DFT results

crystal & symmetry & functional & formation energy [eV per atom] \\
\hline
PTaF$_8$ & Cmmm, No. 65 & PET-MAD-S 1.6+D3(BJ) (machine-learned potential) & -2.73 \\